1. polar Pca2₁ phase of ZrO2 with 6.25 cat.% Ba and compensating vacancies on 3.12% of O sites, (001) film, in-plane biaxial strain -2%, a single quasi-random Zr30Ba2O62 configuration, best (lowest) unconstrained path found for reversing P in 32 f.u.: DFT-LDA (remark: not checked against measurements; the path passes a structure below both polar states) ferroelectric switching barrier 11.1 meV per formula unit
2. polar Pca2₁ phase of ZrO2 with 6.25 cat.% Al and compensating vacancies on 1.56% of O sites, the Al filling adjacent cation planes perpendicular to b in turn, Zr30Al2O63 cell at zero stress, coherent polarization reversal via the tetragonal structure: r2SCAN+rVV10 (remark: not checked against measurements; the path passes a structure below both polar states) ferroelectric switching barrier 9.0 meV per formula unit